Simulation summary

## cobalt disilicide (CoSi₂) (Fm3̄m), (311) facet, outer planes as cut: Si/Co/Si/Si at depths of 0.0/0.4/0.8/1.6 Å
optB88-vdW//rev-vdW-DF2 results
remark: not checked against measurements
E_vac − E_F: 5.1 eV
experimental value: CoSi2 (Fm-3m): work function = 4.4 eV (approximate mid-value of reported values)

## Ga,Nb-codoped polar orthorhombic ZrO₂ (Pca2₁) with 6.25% Ga and 6.25% Nb on the cation sites, unstressed, one Zr₂₈Ga₂Nb₂O₆₄ special quasi-random structure, single-domain, long axis labelled 1, positive 3 along the polarization relative to the fluorite parent phase
DFT (r2SCAN) results
remark: not checked against measurements
piezoelectric coefficient e33: -1.78 C/m²
piezoelectric coefficient e31: -2.89 C/m²
piezoelectric coefficient e32: -2.30 C/m²
piezoelectric coefficient e15: -0.45 C/m²
piezoelectric coefficient e24: 0.92 C/m²

## substitutional Si at a site 0.3 Å below the Ru(101̄1) surface
RPBE on rescaled rev-vdW-DF2 geometries results
remark: the same calculation in rev-vdW-DF2 missed its lab check on pure metals
substitution energy E_sub (Si on the Ru site, elemental solid reference states): -1.51 eV
energy change on moving the impurity to this site from an equivalent site 4.4 Å below the surface: -1.10 eV

## cubic Laves phase YPt₂, r2SCAN-relaxed structure
HSE06 + Boltzmann transport with a constant mean free path results
remark: not checked against measurements
orbital magnetoresistance with the field perpendicular to the current (three-axis average, field × mean free path = 100 T nm): 1.2 %
orbital magnetoresistance with the field perpendicular to the current (three-axis average, field × mean free path = 1000 T nm): 53 %
longitudinal orbital MR (three-axis average, field × mean free path = 100 T nm): 0.46 %
longitudinal orbital MR (three-axis average, field × mean free path = 1000 T nm): 11 %

## molybdenum (Mo) (Im3̄m), (110) biaxial tension, equal in-plane strains, zero out-of-plane normal stress
DFT (r2SCAN) results
length of the most stretched Mo–Mo bond at 9.4% biaxial strain: 3.449 angstrom
length of the most stretched Mo–Mo bond at 10% biaxial strain: 3.467 angstrom
length of the most stretched Mo–Mo bond at 11% biaxial strain: 3.498 angstrom
length of the most stretched Mo–Mo bond at 12% biaxial strain: 3.530 angstrom

## nickel monosilicide (NiSi) (Pnma), (101) facet, outer planes as cut: Si/Si/Ni2/Ni at depths of 0.0/0.6/0.8/2.2 Å, axes: 5.2 × 3.4 × 5.6 Å
r2SCAN+rVV10//rev-vdW-DF2 results
remark: not checked against measurements
E_vac − E_F: 5.1 eV
experimental value: NiSi (Pnma): work function = 4.82 eV

## amorphous HfO₂ surface with 6.7 F atoms per nm², reaction MoF6 → MoF5* + F* (with one of the surface's O pulled off it and onto the Mo in the product's settled form), A = 1.19 nm² per cell
HSE06-D3(BJ)//r2SCAN+rVV10 results
remark: r2SCAN+rVV10 missed its lab check on barriers; includes a rearrangement of the surface; one patch of a glass that a learned potential made; the slab has a lower form
transition-state energy relative to the adsorbed state: 0.07 eV

## reaction Al(CH3CH(CH2)CH3)2(dmap)* → Al(CH3CH(CH2)CH3)(dmap)* + CH3CH(CH2)CH3* on Al/Ni-terminated NiAl(110), dmap: 1-dimethylamino-2-propoxide
harmonic transition-state theory on RPBE//rev-vdW-DF2 results
log10 of the reverse reaction rate per site in s⁻¹ at unit coverages and 300 °C: 5.3
log10 of the reaction probability per gas-surface collision at 300 °C: -15.3

## fluorosilicate glass (SiOF) with 7% F (modelled as Si36F8O68), one H2O molecule, at one cell's lowest site, centred 2.85 Å from the nearest atom of the undisturbed glass, closest contact H to F 1.93 Å, at rest
r2SCAN+rVV10 results
remark: the glass is a bond-switching model
7th highest guest harmonic frequency in the frozen-host approximation: 180 cm^-1
8th highest guest harmonic frequency in the frozen-host approximation: 110 cm^-1
9th highest guest harmonic frequency in the frozen-host approximation: 80 cm^-1

## amorphous SiO₂ surface with an OH density of 4.1 nm⁻², reaction [C7H18NO2Si]* + Ru(tmm)(CO)3 → [C7H18NO2Si]Ru(tmm)(CO)2* + CO (Ru(tmm)(CO)3 = tricarbonyl(trimethylenemethane)ruthenium) at a full inhibitor layer of (3-aminopropyl)triethoxysilane (bound by APTES + H* → SiC7H18NO2* + C2H6O; 1.4 per nm²), A = 1.45 nm² per cell
r2SCAN+rVV10 results
remark: an unconfirmed saddle; one patch of a glass that a learned potential made; other bonds change too; the slab has a lower form
interatomic distance between the reacting ruthenium and nitrogen atoms at the transition state: 2.87 angstrom
interatomic distance between the reacting ruthenium and carbon atoms at the transition state: 2.48 angstrom

## InGaZnO₄ with an amorphous structure, O atom (bonded to 2 In and 2 Zn; 3.29 Å from the defect) at an O vacancy (charge +2; the missing O was bonded to 1 Ga and 2 Zn; nearest metals Zn at 2.0 Å, Zn at 2.0 Å, Ga at 2.6 Å, Ga at 2.9 Å and In at 3.7 Å)
HSE06 on r2SCAN geometries results
remark: such values missed their lab check; a learned potential made the glass; includes a lasting rearrangement of the glass
¹⁷O quadrupole coupling constant (C_Q): 3.65 MHz

## gas-phase reaction Ti(NEtMe)(OMe)3 → Ti(OMe)3 + NEtMe
ωB97M-V//PBE0-D3(BJ) results
remark: not checked against measurements; unsure, as CCSD(T) disagrees
BDE at 298 K: 275.0 kJ/mol
reaction free energy at 298 K and 1 bar: 209 kJ/mol
reaction free energy at 500 K and 1 bar: 163 kJ/mol
reaction free energy at 700 K and 1 bar: 117 kJ/mol

## step in which adsorbed CCHCHO and adsorbed O react to give adsorbed CCHCO and adsorbed OH on Cu(111)
rev-vdW-DF2 results
remark: this method missed its lab check
activation barrier from reactants adsorbed at infinite separation: 1.18 eV

## La in place of Zr paired with a vacancy of O at the 180° domain wall on (010) in polar orthorhombic (Pca21) ZrO2, with the tetragonal pattern reversed and the polar layers in register, which is locally Pbca, charge +1, defect at (0, 0, 0) and (-0.25, -0.25, 0.25) of the non-polar parent's cell, 3-fold O site, one defect per 54 Å² of wall
LDA on r2SCAN+rVV10 geometries results
remark: not checked against measurements; uncorrected for its images' field, which can attract the wall; the defect changes its form as the wall passes
absolute energy difference between the two domains: 0.000 eV

## 3C-silicon carbide, chlorine incorporated on the carbon sublattice (Cl_C), 3C polytype, charge +2, spin 1/2, about Td symmetry, nucleus: Si with 4 C at 1.87 to 1.90 Å, 3.13 Å from the atom with the most spin, mean of 12 alike
hybrid DFT (HSE06) results
remark: the cell is far too small for this state; the isotropic part lacks core polarization
isotropic HFCC of ²⁹Si: -1.19 MHz
²⁹Si dipolar hyperfine coupling T (A∥ = a_iso + 2T): -0.73 MHz

## hydrogen-terminated germanium (110) with one Ge-H bond per top-layer atom, etch step (*Ge)(*GeH)2GeF + HF(g) + HF(g) → (*Ge)(*GeH)GeF2 + *GeH2 + HF(g) (HF breaking the Ge-Ge chain bond, with a second HF as the proton's relay), simulation cell of 1.36 nm²
r2SCAN+rVV10 results
remark: this method missed its lab check on barriers
ΔE‡ relative to the adsorbed reactants: 2.25 eV
energy of the transition state with respect to the infinitely separated reactants: 1.34 eV
ΔE‡_rev (adsorbed products → TS): 1.34 eV